DFT results

Calculations on a B-for-Al substitution (BAl) in ordered Ga0.125Al0.875N (Cm) (an ordered alloy, on the 4b site with 4 N neighbours at a mean 1.89 Å) with DD-RSH-CAM yield a d_NN(B–N) at q = +1 of 1.52 Å and an off-center displacement of B (charge state +1) of 0.53 Å.